Calculated properties

[r2SCAN+rVV10] tetragonal As₂GeSe₅ in P4/mmm, #123: volume = 22 Å³/atom
[DFT-r2SCAN] ZrTa2Zn in F-43m: volume = 18 Å³/atom